According to r2SCAN+rVV10 with HSE06 band edges, P4/mmm TiAlN2(001) [rock salt (100)] on top of I4/mmm Ba2ZrO4(001) (remark: this method failed a lab check: a barrier's change between two metals on one substrate) has an electron injection barrier of 0.05 eV and a hole injection barrier of 4.56 eV.